Calculated properties

CaZrO$_3$(001) covered by NiAl(110) by r2SCAN+rVV10 (remark: this method failed a lab check: work of separation) => ideal work of separation (W$_{sep}$) 1.42 J/m2
Sr$_3$SnO(110) covered by RuO$_2$(100) by r2SCAN+rVV10 => ideal work of separation (W$_{sep}$) 2.01 J/m2, shortest nearest-neighbor distance across the interface 2.31 Å, ΔΦ (RuO$_2$ relative to Sr$_3$SnO) 3.91 eV
BaNiF$_6$(11-20) covered by WC(10-10) by r2SCAN+rVV10 (remark: this method failed a lab check: work of separation) => ideal work of separation (W$_{sep}$) 0.853 J/m2
KPrO$_2$(0001) covered by InVO$_4$(010) by r2SCAN+rVV10 => ideal work of separation (W$_{sep}$) 0.442 J/m2, shortest nearest-neighbor distance across the interface 2.71 Å, potential step due to the interface dipole 3.75 eV
NiGe(101) covered by Sn(100) by r2SCAN+rVV10 => ideal work of separation (W$_{sep}$) 1.82 J/m2, shortest nearest-neighbor distance across the interface 2.53 Å, ΔΦ (Sn relative to NiGe) -0.645 eV
TlSbTe$_2$(0001) covered by PbTe(111), coincidence cell 2 by r2SCAN+rVV10 => ideal work of separation (W$_{sep}$) 0.752 J/m2, shortest nearest-neighbor distance across the interface 3.26 Å, potential step due to the interface dipole 0.160 eV
c-BN(110) covered by YPt$_2$(110) by r2SCAN+rVV10 (remark: this method failed a lab check: work of separation) => ideal work of separation (W$_{sep}$) 1.56 J/m2
MgCN$_2$(01-12) covered by YSe(100) by r2SCAN+rVV10 (remark: this method failed a lab check: work of separation) => ideal work of separation (W$_{sep}$) 0.538 J/m2